Q: What does r²SCAN give for SiC (silicon carbide) [F-43m] (sheared along [-1-12] on (111), cell otherwise free to relax)?
A: The Cauchy shear stress at 1.4% shear strain is 2.37 GPa, the Cauchy shear stress at 3.5% shear strain is 6.15 GPa, the Cauchy shear stress at 7% shear strain is 12.9 GPa, the Cauchy shear stress at 10.5% shear strain is 20.1 GPa, the Cauchy shear stress at 14% shear strain is 27.5 GPa and the Cauchy shear stress at 17.5% shear strain is 35.0 GPa.

Task: estimate the RPBE result for an ordered alloy with Ge substituting for 1 of 2 Si atoms in Si (silicon) [Fd-3m] (F-43m SiGe cell, zero net charge, (111)[11-2] shear deformation with all other strains free to relax).
Answer: Cauchy shear stress at 21% shear strain 6.25 GPa, Cauchy shear stress at 24.5% shear strain 6.42 GPa, Cauchy shear stress at 28% shear strain 6.51 GPa, Cauchy shear stress at 29.9% shear strain 6.55 GPa, Cauchy shear stress at 31.5% shear strain 6.53 GPa and Cauchy shear stress at 33.2% shear strain 6.41 GPa

Task: estimate the PBEsol result for an ordered alloy with S substituting for 1 of 8 P atoms in InP (indium(III) phosphide) [F-43m] (F-43m In8P7S cell, zero net charge, (111)[11-2] shear deformation with all other strains free to relax).
Answer: Cauchy shear stress at 21% shear strain 2.04 GPa, Cauchy shear stress at 24.5% shear strain 2.19 GPa, Cauchy shear stress at 28% shear strain 2.32 GPa, Cauchy shear stress at 31.5% shear strain 2.41 GPa, Cauchy shear stress at 35% shear strain 2.44 GPa and Cauchy shear stress at 38.5% shear strain 2.39 GPa

Task: estimate the r²SCAN result for GaN (gallium(III) nitride) [P6_3mc] (WZ, (0001)[1-100] shear loading, other σij = 0).
Answer: Cauchy shear stress at 21% shear strain 17.2 GPa, Cauchy shear stress at 24.5% shear strain 19.0 GPa, Cauchy shear stress at 28% shear strain 20.3 GPa, Cauchy shear stress at 31.5% shear strain 21.2 GPa, Cauchy shear stress at 33.3% shear strain 21.4 GPa and Cauchy shear stress at 35% shear strain 21.2 GPa

Task: estimate the RPBE result for an ordered alloy with C substituting for 1 of 8 N atoms in AlN (aluminum nitride) [P6_3mc] (wurtzite structure, neutral Al8N7C cell of symmetry Cm, in shear on (10-10) along [-12-10], other stresses relaxed) (remark: the magnetic moment jumps along the path; the cell distorts with no load, and only one orientation of that was followed).
Answer: Cauchy shear stress at 1.4% shear strain 1.20 GPa, Cauchy shear stress at 3.5% shear strain 2.79 GPa, Cauchy shear stress at 7% shear strain 5.76 GPa, Cauchy shear stress at 10.5% shear strain 8.29 GPa, Cauchy shear stress at 14% shear strain 11.2 GPa and Cauchy shear stress at 17.5% shear strain 13.4 GPa

Task: estimate the PBEsol result for BN (boron nitride) [F-43m] (sheared along [1-10] on (111), cell otherwise free to relax).
Answer: Cauchy shear stress at 1.4% shear strain 4.80 GPa, Cauchy shear stress at 3.5% shear strain 12.0 GPa, Cauchy shear stress at 7% shear strain 23.6 GPa, Cauchy shear stress at 10.5% shear strain 34.5 GPa, Cauchy shear stress at 14% shear strain 44.6 GPa and Cauchy shear stress at 17.5% shear strain 53.5 GPa

Q: What does RPBE give for Cu [Fm-3m] (in shear on (110) along [001], other stresses relaxed)?
A: The Cauchy shear stress at 1.4% shear strain is 0.99 GPa, the Cauchy shear stress at 3.5% shear strain is 2.47 GPa, the Cauchy shear stress at 7% shear strain is 4.88 GPa, the Cauchy shear stress at 10.5% shear strain is 7.09 GPa, the Cauchy shear stress at 14% shear strain is 9.01 GPa and the Cauchy shear stress at 17.5% shear strain is 10.7 GPa.

Q: What does RPBE give for TaN [P-6m2] (WC-type structure, in shear on (10-10) along [-12-10], other stresses relaxed)?
A: The Cauchy shear stress at 1.4% shear strain is 2.89 GPa, the Cauchy shear stress at 3.5% shear strain is 7.47 GPa, the Cauchy shear stress at 7% shear strain is 15.2 GPa, the Cauchy shear stress at 10.5% shear strain is 22.1 GPa, the Cauchy shear stress at 14% shear strain is 28.3 GPa and the Cauchy shear stress at 17.5% shear strain is 33.3 GPa.

Task: estimate the RPBE result for CoSi2 (cobalt disilicide) [Fm-3m] (fluorite-type structure, under a constant hydrostatic pressure of 8 GPa, in shear on (001) along [110], other stresses relaxed, stress and strain counted from the hydrostatic state) (remark: past the first instability in r2SCAN).
Answer: Cauchy shear stress at 14% shear strain 9.47 GPa

Task: estimate the RPBE result for Ir (iridium) [Fm-3m] (sheared along [1-10] on (110), cell otherwise free to relax) (remark: past the first instability in r2SCAN).
Answer: Cauchy shear stress at 14% shear strain 21.7 GPa, Cauchy shear stress at 17.5% shear strain 25.4 GPa, Cauchy shear stress at 21% shear strain 27.8 GPa, Cauchy shear stress at 24.5% shear strain 28.8 GPa, Cauchy shear stress at 28% shear strain 28.8 GPa and Cauchy shear stress at 31.5% shear strain 26.8 GPa

Q: What does r²SCAN give for ZrB2 (zirconium diboride) [P6/mmm] (AlB2 prototype, fully relaxed shear in the (0001)[2-1-10] slip system)?
A: The Cauchy shear stress at 1.4% shear strain is 3.59 GPa, the Cauchy shear stress at 3.5% shear strain is 8.91 GPa, the Cauchy shear stress at 7% shear strain is 17.4 GPa, the Cauchy shear stress at 10.5% shear strain is 25.0 GPa, the Cauchy shear stress at 14% shear strain is 31.4 GPa and the Cauchy shear stress at 17.5% shear strain is 36.5 GPa.

Q: What does PBEsol give for Nb (niobium metal) [Im-3m] (sheared along [100] on (001), cell otherwise free to relax)?
A: The Cauchy shear stress at 14% shear strain is 4.51 GPa, the Cauchy shear stress at 17.5% shear strain is 6.73 GPa, the Cauchy shear stress at 21% shear strain is 9.18 GPa, the Cauchy shear stress at 24.5% shear strain is 11.6 GPa, the Cauchy shear stress at 28% shear strain is 13.7 GPa and the Cauchy shear stress at 29.8% shear strain is 14.3 GPa.

Task: estimate the RPBE result for Pt (platinum) [Fm-3m] (sheared along [001] on (110), cell otherwise free to relax) (remark: sensitive to the electronic smearing; past the first instability in r2SCAN).
Answer: Cauchy shear stress at 21% shear strain 5.03 GPa

Q: What does PBEsol give for GaAs (gallium(III) arsenide) [F-43m] (sheared along [001] on (110), cell otherwise free to relax)?
A: The Cauchy shear stress at 21% shear strain is 10.4 GPa, the Cauchy shear stress at 24.5% shear strain is 11.6 GPa, the Cauchy shear stress at 28% shear strain is 12.4 GPa and the Cauchy shear stress at 29.8% shear strain is 12.4 GPa.

Q: What does PBEsol give for Au (gold) [Fm-3m] (sheared along [-1-12] on (111), cell otherwise free to relax) (remark: past the first instability in r2SCAN)?
A: The Cauchy shear stress at 10.5% shear strain is 2.18 GPa, the Cauchy shear stress at 14% shear strain is 2.56 GPa, the Cauchy shear stress at 17.5% shear strain is 2.72 GPa, the Cauchy shear stress at 21% shear strain is 2.64 GPa and the Cauchy shear stress at 24.5% shear strain is 2.45 GPa.

Task: estimate the PBEsol result for RuAl [Pm-3m] (under a constant hydrostatic pressure of 4 GPa, in shear on (110) along [001], other stresses relaxed, stress and strain counted from the hydrostatic state).
Answer: Cauchy shear stress at 1.4% shear strain 1.99 GPa, Cauchy shear stress at 3.5% shear strain 4.94 GPa, Cauchy shear stress at 7% shear strain 9.56 GPa, Cauchy shear stress at 10.5% shear strain 13.5 GPa, Cauchy shear stress at 14% shear strain 16.6 GPa and Cauchy shear stress at 17.5% shear strain 18.8 GPa

Q: What does r²SCAN give for WSi2 [I4/mmm] (C11b structure, in shear on (001) along [110], other stresses relaxed)?
A: The Cauchy shear stress at 21% shear strain is 36.8 GPa, the Cauchy shear stress at 24.5% shear strain is 38.8 GPa, the Cauchy shear stress at 28% shear strain is 39.5 GPa and the Cauchy shear stress at 29.8% shear strain is 38.9 GPa.

Task: estimate the PBEsol result for W [Im-3m] (in shear on (110) along [1-10], other stresses relaxed).
Answer: Cauchy shear stress at 1.4% shear strain 2.39 GPa, Cauchy shear stress at 3.5% shear strain 5.88 GPa, Cauchy shear stress at 7% shear strain 11.3 GPa, Cauchy shear stress at 10.5% shear strain 16.0 GPa, Cauchy shear stress at 14% shear strain 19.0 GPa and Cauchy shear stress at 16.5% shear strain 19.6 GPa

Task: estimate the PBEsol result for Ga2O3 (gallium(III) oxide) [C2/m] (β-Ga2O3 structure, b < c < a, β = 104°, (100)[010] shear, other stress components relaxed).
Answer: Cauchy shear stress at 1.4% shear strain 1.34 GPa, Cauchy shear stress at 3.5% shear strain 3.36 GPa, Cauchy shear stress at 7% shear strain 6.64 GPa, Cauchy shear stress at 10.5% shear strain 9.77 GPa, Cauchy shear stress at 12.2% shear strain 11.2 GPa and Cauchy shear stress at 14% shear strain 12.6 GPa

Q: What does RPBE give for Mo (molybdenum) [Im-3m] (sheared along [001] on (110), cell otherwise free to relax)?
A: The Cauchy shear stress at 1.4% shear strain is 1.34 GPa, the Cauchy shear stress at 3.5% shear strain is 3.39 GPa, the Cauchy shear stress at 7% shear strain is 6.72 GPa, the Cauchy shear stress at 10.5% shear strain is 9.86 GPa, the Cauchy shear stress at 14% shear strain is 12.8 GPa and the Cauchy shear stress at 17.5% shear strain is 15.3 GPa.

Task: estimate the PBEsol result for Ni (nickel) [Fm-3m] (sheared along [1-10] on (110), cell otherwise free to relax).
Answer: Cauchy shear stress at 19.2% shear strain 7.43 GPa and Cauchy shear stress at 21% shear strain 7.09 GPa

Task: estimate the RPBE result for an ordered alloy with N substituting for 1 of 16 C atoms in C (carbon) [Fd-3m] (R3m C15N cell, zero net charge, (111)[11-2] shear deformation with all other strains free to relax) (remark: may be of another magnetic state; the cell distorts with no load, and only one orientation of that was followed).
Answer: Cauchy shear stress at 1.4% shear strain 5.52 GPa, Cauchy shear stress at 3.5% shear strain 13.4 GPa, Cauchy shear stress at 5.2% shear strain 19.5 GPa, Cauchy shear stress at 6.1% shear strain 22.4 GPa, Cauchy shear stress at 7% shear strain 25.1 GPa and Cauchy shear stress at 8.8% shear strain 29.5 GPa